Formula	Symmetry	Theory	Result
NbGaO<sub>4</sub>	Pnc2	r2SCAN	mean vibrational wavenumber of the Ga sublattice 214 cm⁻¹; mean vibrational wavenumber of the Nb sublattice 257 cm⁻¹; mean vibrational wavenumber of the O sublattice 461 cm⁻¹
MgSbF6	R-3	r2SCAN	mean vibrational wavenumber of the Mg sublattice 328 cm⁻¹; mean vibrational wavenumber of the Sb sublattice 187 cm⁻¹; mean vibrational wavenumber of the F sublattice 251 cm⁻¹
Ga<sub>2</sub>BiSe<sub>4</sub>	P4/nnc	r2SCAN+rVV10	mean vibrational wavenumber of the Bi sublattice 74 cm⁻¹; mean vibrational wavenumber of the Ga sublattice 177 cm⁻¹; mean vibrational wavenumber of the Se sublattice 145 cm⁻¹
YCl<sub>3</sub>O<sub>12</sub>	P6<sub>3</sub>/m	r2SCAN	mean vibrational wavenumber of the Y sublattice 157 cm⁻¹; mean vibrational wavenumber of the Cl sublattice 671 cm⁻¹; mean vibrational wavenumber of the O sublattice 498 cm⁻¹
Co<sub>3</sub>U<sub>2</sub>Ge	P6<sub>3</sub>/mmc	r2SCAN	mean vibrational wavenumber of the U sublattice 101 cm⁻¹; mean vibrational wavenumber of the Co sublattice 188 cm⁻¹; mean vibrational wavenumber of the Ge sublattice 207 cm⁻¹
NiMoP<sub>2</sub>	P6<sub>3</sub>/mmc	r2SCAN	mean vibrational wavenumber of the Mo sublattice 212 cm⁻¹; mean vibrational wavenumber of the Ni sublattice 193 cm⁻¹; mean vibrational wavenumber of the P sublattice 333 cm⁻¹
MnBa<sub>3</sub>S<sub>5</sub>	I4/mcm	r2SCAN+rVV10	centroid of the phonon DOS 163 cm⁻¹; first-moment Debye temperature 313 K; widest gap in the phonon density of states 115 cm⁻¹; vibrational energy at 0 K 30.4 meV atom⁻¹; mass-specific isochoric heat capacity at 298 K 0.334 kJ/(kg K)
InFeLa<sub>3</sub>S<sub>7</sub>	P6<sub>3</sub>	r2SCAN	mean vibrational wavenumber of the La sublattice 102 cm⁻¹; mean vibrational wavenumber of the Fe sublattice 125 cm⁻¹; mean vibrational wavenumber of the In sublattice 131 cm⁻¹; mean vibrational wavenumber of the S sublattice 221 cm⁻¹